DFT results

Calculations on the Sn_Ti defect in anatase TiO2 in I41/amd, No. 141 (net magnetization 1 μB (q = +1), 0 μB (q = 0)) with r²SCAN (remark: one charge would lose its carrier to a band; from an extrapolated curve; such barriers missed their lab check, and real ones can be far lower) yield a Marcus-theory energy barrier to electron capture, initial charge +1 of 0.82 eV. With DD-r2SCAN, we obtain for the Hg_In defect in c-In2O3 (In site type: 6 × O at mean 2.19 Å, spin polarization 0 μB at q = +1 and 1 μB at q = 0) (remark: a lower electronic state was found; such barriers missed their lab check, and real ones can be far lower) a Marcus-theory energy barrier to electron capture, initial charge +1 of 0.43 eV. Calculations on the N_C–V_C center in 4H-SiC (C(h) and C(k) sites, total magnetization 1 μ_B (q = +2) and 0 μ_B (q = +1)) with HSE06 (remark: the pair isn't bound at some charges; other motions may carry the capture; such barriers missed their lab check, and real ones can be far lower) yield a Marcus-theory energy barrier to electron capture, initial charge +2 of 0.42 eV. With DD-r2SCAN, we obtain for the Mg_Si–Ti_Si center in beta-Si3N4 (net magnetization 1 μB (q = -1), 0 μB (q = -2)) (remark: such barriers missed their lab check, and real ones can be far lower) a Marcus-theory energy barrier to hole capture, initial charge -2 of 0.25 eV. Calculations on Au on Si's site next to N on Si's site in diamond cubic Si in Fd-3m (net spin 1 μB at charge +1 and 2 μB at charge 0) with r²SCAN (remark: the spin is unsure; the carrier changes its orbital on the way; such barriers missed their lab check, and real ones can be far lower) yield a Marcus-theory energy barrier to electron capture, initial charge +1 of 1.75 eV and a Marcus-theory energy barrier to hole capture, initial charge 0 of 0.00 eV. Calculations on the N_O–V_Zn center in wurtzite ZnO (M_tot = 2 μ_B at q = +1, M_tot = 1 μ_B at q = 0, metastable state at q = +1) with HSE06 (remark: one charge is never the lowest (negative U); from an extrapolated curve; such barriers missed their lab check, and real ones can be far lower) yield a Marcus-theory energy barrier to electron capture, initial charge +1 of 0.10 eV, a ΔEb for hole capture, q = 0 (classical, from potential energy curves along the configuration coordinate) of 0.10 eV and a Marcus-theory energy barrier to hole capture, initial charge 0 of 0.05 eV. Calculations on the N_O–H_i center in beta-Ga2O3 (O site, CN = 3 (Ga), d_avg = 1.87 Å, M = 1 μB (q = +1), 0 μB (q = 0), metastable at q = +1) with HISS (remark: one charge is never the lowest (negative U); from an extrapolated curve; such barriers missed their lab check, and real ones can be far lower) yield a Marcus-theory energy barrier to electron capture, initial charge +1 of 1.06 eV. With HSE06, we obtain for As on O's site in monoclinic ZrO2 in P21/c (on the O site with 3 Zr neighbours at a mean 2.09 Å, net spin 1 μB at charge 0 and 0 μB at charge -1) (remark: it has rearranged away from the named sites; one charge is never the lowest (negative U); the host also self-traps holes; such barriers missed their lab check, and real ones can be far lower) a Marcus-theory energy barrier to hole capture, initial charge -1 of 1.71 eV. With HISS, we obtain for the Mg_Cu defect in cuprite (Cu2O) (M_tot = 1 μ_B at q = 0, M_tot = 0 μ_B at q = -1, metastable state at q = 0) (remark: such barriers missed their lab check, and real ones can be far lower) a Marcus-theory energy barrier to electron capture, initial charge 0 of 0.19 eV. Calculations on the Ga_Al–V_Al center in wurtzite AlN (net magnetization 2 μB (q = -1), 1 μB (q = -2)) with HSE06 (remark: the carrier changes its orbital on the way; such barriers missed their lab check, and real ones can be far lower) yield a Marcus-theory energy barrier to electron capture, initial charge -1 of 2.35 eV and a Marcus-theory energy barrier to hole capture, initial charge -2 of 1.02 eV. With HSE06, we obtain for interstitial Ni in monoclinic HfO2 in P21/c (net spin 0 μB at charge 0 and 1 μB at charge -1) (remark: one charge is never the lowest (negative U); from an extrapolated curve; such barriers missed their lab check, and real ones can be far lower) a Marcus-theory energy barrier to electron capture, initial charge 0 of 0.12 eV. With HSE06, we obtain for the C_O–F_O center in low quartz (SiO2) (M_tot = 1 μ_B at q = +2, M_tot = 0 μ_B at q = +1, metastable state at q = +1) (remark: one charge is never the lowest (negative U); the pair isn't bound at some charges; one vibration describes it poorly; such barriers missed their lab check, and real ones can be far lower) a Marcus-theory energy barrier to electron capture, initial charge +2 of 0.82 eV, a ΔEb for hole capture, q = +1 (classical, from potential energy curves along the configuration coordinate) of 0.11 eV and a Marcus-theory energy barrier to hole capture, initial charge +1 of 0.02 eV.